{"compound": "Ga2AgRh2(100) slab", "space_group": "#127", "system": "slab thickness = 3.5 Å", "method": "DFT-HSE06", "remark": "doubtful: it includes the strain energy of another functional's geometry", "surface formation energy [J/m²]": 1.6}